crystal, symmetry, system, method, E_f [eV atom⁻¹], experiment
Li2CoTe2, Pmma, -, r²SCAN, -0.65, -
LuCuSb2, P4/nmm, -, r²SCAN, -0.57, -
Cd2AsBr2, P21/c, -, r2SCAN+rVV10, -0.68, -
ThHf2Te6, R-3, -, r2SCAN+rVV10, -1.08, -
manganese(II) bromide, P-3m1, -, r2SCAN+U+rVV10, -1.23, "MnBr2 (hexagonal, P-3m1): formation enthalpy = -384.9 kJ/mol (298 K)"
ReB2-type manganese diboride, P63/mmc, NSP calculation, PBE, -0.36, MnB2 (P6/mmm): formation enthalpy = -94.14 kJ/mol (298 K)
Sc3TiAs4, P4/mmm, -, r²SCAN, -1.42, -
TaMoC2, R-3m, -, r²SCAN, -0.27, -
SmFeN2, Cmcm, -, r²SCAN, -0.98, -
Th3Ge2, P4/mbm, -, r²SCAN, -0.75, -
NaBaSb, F-43m, -, r²SCAN, -0.99, -
As2S3IBr2, P1, -, r2SCAN+D4, -0.04, -